PBE+U predicts that NiMoO3F2 (Cmcm) has a lattice constant a of 3.580 Å, a lattice constant b of 10.24 Å and a lattice constant c of 9.858 Å.
r²SCAN gives Pt2Pd2GeSi (Cm) a lattice constant a of 7.264 Å, a lattice constant b of 3.956 Å, a lattice constant c of 13.41 Å, a density of 12.21 g/cm³, a mean distance to the nearest neighbour of 2.454 Å and a β of the conventional cell of 96.60 °.
PBEsol predicts that Ga2PAs (Cm) (+1.5% axial strain in the [100] direction) has a lattice constant a of 14.78 Å, a lattice constant b of 3.903 Å, a lattice constant c of 9.309 Å, a density of 4.734 g/cm³, a mean distance to the nearest neighbour of 2.383 Å and a shortest distance from P to its first shell of neighbours of 2.361 Å.
PBEsol predicts that CuInCl4 (Cmmm) (at 6 GPa) has a lattice constant a of 7.938 Å, a lattice constant b of 8.309 Å, a lattice constant c of 3.643 Å, a density of 4.425 g/cm³ and a mean distance to the nearest neighbour of 2.396 Å.
PBE+U gives BaCo3Ir4O12 (Im-3) a lattice constant a of 7.644 Å.
LDA gives HgZnS2 (P3m1) (under biaxial strain of -0.8% in the (0001) plane) a lattice constant a of 3.880 Å, a lattice constant c of 26.24 Å, a density of 6.409 g/cm³, a mean distance to the nearest neighbour of 2.355 Å, a shortest distance from Hg to its first shell of neighbours of 2.462 Å and a longest distance from Hg to its first shell of neighbours of 2.499 Å.
r²SCAN gives ZnIn2GeO6 (P-6m2) a lattice constant a of 3.400 Å, a lattice constant c of 11.97 Å, a density of 6.421 g/cm³ and a mean distance to the nearest neighbour of 1.957 Å.
PBE gives vacancy-ordered double perovskite Cs2PbCl6 (Fm-3m) a lattice constant a of 10.83 Å, a density of 3.587 g/cm³, a mean distance to the nearest neighbour of 2.853 Å, a shortest distance from Cl to its first shell of neighbours of 2.574 Å and a longest distance from Cl to its first shell of neighbours of 2.574 Å. In the lab, it shows a = 10.44 Å (K2PtCl6 type (J1_1)).
PBEsol predicts that BeZnO2 (I-42d) has a lattice constant a of 4.257 Å, a lattice constant c of 7.947 Å, a density of 4.908 g/cm³ and a mean distance to the nearest neighbour of 1.738 Å.
r²SCAN predicts that SiO2 (C2/c) has a lattice constant a of 8.938 Å, a lattice constant b of 4.851 Å, a lattice constant c of 8.673 Å, a density of 2.304 g/cm³, a mean distance to the nearest neighbour of 1.607 Å and a β of the conventional cell of 112.9 °. As measured, SiO2 (hexagonal) has a density of 2650 kg/m³ (298 K).
PBE predicts that MgCdZn2O4 (Pm) has a lattice constant a of 5.442 Å, a lattice constant b of 3.361 Å, a lattice constant c of 5.867 Å, a density of 5.130 g/cm³, a mean distance to the nearest neighbour of 2.018 Å and a β of the conventional cell of 90.51 °.
PBE predicts that CuPt-ordered GaAlAs2 (at p = 0.5 GPa) has a lattice constant a of 4.051 Å, a lattice constant c of 19.83 Å, a density of 4.358 g/cm³ and a mean distance to the nearest neighbour of 2.478 Å.
PBE+D3(BJ) gives HfSnS2Se2 (P3m1) (at p = 2 GPa) a lattice constant a of 3.668 Å, a lattice constant c of 11.60 Å, a density of 6.380 g/cm³, a mean distance to the nearest neighbour of 2.593 Å, a shortest distance from Sn to its first shell of neighbours of 2.583 Å and a longest distance from Sn to its first shell of neighbours of 2.672 Å.
PBE gives Ni2Au2CdGe (P-6m2) a lattice constant a of 4.405 Å, a lattice constant c of 5.561 Å, a density of 12.38 g/cm³ and a mean distance to the nearest neighbour of 2.619 Å.
r²SCAN predicts that WCu5 (P6322) (at p = 6 GPa) has a lattice constant a of 4.426 Å, a lattice constant c of 8.485 Å, a density of 11.57 g/cm³, a mean distance to the nearest neighbour of 2.539 Å, a shortest distance from W to its first shell of neighbours of 2.555 Å and a longest distance from W to its first shell of neighbours of 2.589 Å.
PBEsol predicts that an atomically thin sheet of MgAl2S4 has a lattice constant a of 3.677 Å, a mean distance to the nearest neighbour of 2.266 Å and a height between the outermost atoms of 9.029 Å.